{"compound": "MgNi3Si2", "space_group": "C2/m", "method": "r²SCAN", "modulus of rigidity [GPa]": 53, "Young modulus [GPa]": 141}
{"compound": "NaTlTe", "space_group": "Pnma", "method": "r2SCAN+rVV10", "modulus of rigidity [GPa]": 12, "Young modulus [GPa]": 31}
{"compound": "Zr-Pt compound Zr2Pt", "space_group": "#140", "method": "r²SCAN", "modulus of rigidity [GPa]": 27, "Young modulus [GPa]": 75}
{"compound": "Sc-Zr-Sn compound ScZrSn", "space_group": "#129", "method": "r²SCAN", "modulus of rigidity [GPa]": 45, "Young modulus [GPa]": 117}
{"compound": "Fe-Co-Al compound Fe4CoAl5", "space_group": "#123", "method": "r²SCAN", "modulus of rigidity [GPa]": 98, "Young modulus [GPa]": 239}
{"compound": "Sr-Cu-Au compound Sr3CuAu2", "space_group": "#62", "method": "r2SCAN+rVV10", "modulus of rigidity [GPa]": 18, "Young modulus [GPa]": 47}
{"compound": "Mg-Hf-Ir compound MgHfIr2", "space_group": "#225", "method": "GGA-PBEsol", "modulus of rigidity [GPa]": 102, "Young modulus [GPa]": 262}
{"compound": "HfIr3B4 (hafnium iridium boride)", "space_group": "#176", "method": "r²SCAN", "modulus of rigidity [GPa]": 112, "Young modulus [GPa]": 295}